{"formula": "Pd₃IrSc₄", "sg": "P4/mmm", "case": "neutral Sc vacancy (next to 8 Pd and 6 Sc), 32-site supercell, all Δμ = 0 relative to the elemental phases", "xc": "PET-OMAD-S (machine-learned potential)", "energy of formation [eV]": 2.5}
{"formula": "Ru4FeIr4", "sg": "I4/mmm", "xc": "r²SCAN", "remark": "doubtful; without LO-TO splitting", "highest-frequency Γ mode without LO–TO splitting [cm^-1]": 225}
{"formula": "(10-10) Al₃PtY₃Ge₂ surface", "sg": "P-62m", "case": "d_slab = 18.0 Å", "xc": "GGA-PBEsol", "WF [eV]": 3.0}
{"formula": "GaRhV₆", "sg": "Pm-3", "xc": "optB88-vdW", "near-Fermi-level density of states (DOS, window half-width ≈ 0.4 eV) [states/eV per atom]": 1.154}
{"formula": "CsK4H5", "sg": "C2/m", "case": "(010) surface, 8.1 Å film", "xc": "GGA-PBEsol", "E_vac − E_CBM [eV]": 0.9}
{"formula": "TiNb2TaC4", "sg": "P4/mmm", "case": "W substituting for Ti, 12.5% W", "xc": "r²SCAN+SOC", "near-Fermi-level density of states (DOS, window half-width ≈ 0.4 eV) [states/eV per atom]": 0.326}
{"formula": "Zr2ZnN", "sg": "P63/mmc", "case": "neutral Zr vacancy, 32-atom cell", "xc": "r²SCAN", "near-Fermi-level density of states (DOS, window half-width ≈ 0.4 eV) [states/eV per atom]": 0.476}
{"formula": "caesium silver indium chloride", "sg": "I4/mmm", "case": "Te incorporated on the Cl sublattice, sublattice concentration 1/18", "xc": "r²SCAN", "calculated widest band gap in the vicinity of the Fermi level [eV]": 0.633, "calculated gap between the highest occupied and lowest unoccupied levels [eV]": 0.000}
{"formula": "manganese aluminium boride", "sg": "P4/mbm", "case": "Ti incorporated on the Mn sublattice, sublattice concentration 1/12", "xc": "r²SCAN", "near-Fermi-level density of states (DOS, window half-width ≈ 0.4 eV) [states/eV per atom]": 0.366, "spin polarization P close to the Fermi level [%]": 22.38, "total magnetization of the cell [Bohr magnetons]": 5.342, "highest spin magnetic moment among all atomic sites [Bohr magnetons]": 0.990}
{"formula": "PtCs₄O₄", "sg": "I4/m", "case": "N incorporated on the O sublattice, sublattice concentration 1/16", "xc": "r²SCAN", "near-Fermi-level density of states (DOS, window half-width ≈ 0.4 eV) [states/eV per atom]": 0.686}
{"formula": "Sc6SiS5", "sg": "C2/m", "case": "(010) surface, 5.5 Å film", "xc": "PET-OMAD-S (machine-learned potential)", "surface energy [J/m2]": 1.2}
{"formula": "(1 0 0) SnZnTi₂ surface", "sg": "I4/mmm", "case": "d_slab = 8.0 Å", "xc": "r²SCAN+D3(BJ)", "near-Fermi-level density of states (DOS, window half-width ≈ 0.2 eV) [states/eV per atom]": 0.989}
{"formula": "CuAuPt₄Co₂", "sg": "P4mm", "xc": "GGA-PBEsol", "incompressibility [GPa]": 237}
{"formula": "(0 1 0) Ru₂Cr surface", "sg": "Pnma", "case": "d_slab = 4.0 Å", "xc": "vdW-DF2", "remark": "doubtful: it includes the strain energy of another functional's geometry", "surface energy [J/m2]": 1.9}
{"formula": "InSbS₄", "sg": "P2/m", "xc": "GLLB-SC", "electron band mass [m0]": 0.60}
{"formula": "(10-10) NaRb₂P surface", "sg": "P6₃/mmc", "case": "d_slab = 18.2 Å", "xc": "PET-OMAD-S (machine-learned potential)", "surface energy [J/m2]": 0.4}
{"formula": "(1 1 0) ordered Ga₀.₇Al₀.₃ surface", "sg": "C2/m", "case": "d_slab = 3.8 Å", "xc": "GGA-PBEsol", "surface energy [J/m2]": 0.8}
{"formula": "Al2Sn2Si2O11", "sg": "P-1", "xc": "r²SCAN+D3(BJ)", "mean atomic volume [Å^3/atom]": 14}
{"formula": "Pt₆MoMg", "sg": "P4/mmm", "case": "Cd incorporated on the Mg sublattice, sublattice concentration 1/4", "xc": "r²SCAN", "near-Fermi-level density of states (DOS, window half-width ≈ 0.4 eV) [states/eV per atom]": 0.656}
{"formula": "Rh₃ZrGe₂", "sg": "P6₃/mmc", "xc": "vdW-DF3-opt1", "near-Fermi-level density of states (DOS, window half-width ≈ 0.4 eV) [states/eV per atom]": 0.373}
{"formula": "Cr₂Ti₂C₃N", "sg": "R-3m", "case": "neutral Ti vacancy, 32-site supercell, all Δμ = 0 relative to the elemental phases", "xc": "r²SCAN+rVV10", "remark": "doubtful: the cells may be in different spin or electronic states, so their differences needn't come from the stated change", "energy of formation [eV]": 3.2}
{"formula": "scandium digermanide", "sg": "Cmcm", "case": "Ga incorporated on the Ge sublattice (next to 2 Ge and 6 Sc), sublattice concentration 1/36", "xc": "PET-OMat-S (machine-learned potential)", "substitutional energy [eV]": 0.3}
{"formula": "Ir₃Ca₂O₈", "sg": "R-3m", "xc": "optB88-vdW", "near-Fermi-level density of states (DOS, window half-width ≈ 0.4 eV) [states/eV per atom]": 0.569}
{"formula": "AlIn₄As₃Sb₂", "sg": "R3m", "case": "Bi incorporated on the Sb sublattice (next to 4 In), sublattice concentration 1/8", "xc": "r²SCAN+D3(BJ)", "near-Fermi-level density of states (DOS, window half-width ≈ 0.4 eV) [states/eV per atom]": 0.043}
{"formula": "Pt₅Nb₄Ge₅", "sg": "C2", "case": "neutral Pt vacancy (7-fold site), 28-atom host supercell", "xc": "optB88-vdW", "calculated widest band gap in the vicinity of the Fermi level [eV]": 0.551, "calculated gap between the highest occupied and lowest unoccupied levels [eV]": 0.551}
{"formula": "InAu₂Mg₄", "sg": "R-3m", "xc": "HSE", "calculated energy gap [eV]": 0.0}
{"formula": "AlCuPt", "case": "(110)-oriented slab, thickness ≈ 8 Å, Ag substituted for the outermost Cu", "xc": "DFT-LDA", "WF [eV]": 4.6}
{"formula": "Au₅Pd₇", "sg": "C2/m", "xc": "GGA-PBEsol", "mean atomic volume [Å^3/atom]": 16}
{"formula": "GaSe", "case": "neutral Ga-on-Se antisite in a sheet, 36-atom cell, Ga-rich", "xc": "GGA-PBEsol", "energy of formation [eV]": 2.0}
{"formula": "AlAuS₂", "sg": "P4₂/m", "xc": "MACE-MPA-0 (machine-learned potential)", "remark": "without LO-TO splitting", "highest-frequency Γ mode without LO–TO splitting [cm^-1]": 447}
{"formula": "Ga₂TiZr₂", "sg": "P4/mbm", "xc": "r²SCAN", "mean atomic volume [Å^3/atom]": 19}
{"formula": "Zr₂HfSe₂Te₄", "sg": "P1", "case": "I incorporated on the Te sublattice (site 1 of 4), sublattice concentration 1/16", "xc": "PET-MAD-S 1.6 (machine-learned potential)", "remark": "doubtful: it includes the strain energy of another functional's geometry", "substitutional energy [eV]": -0.5}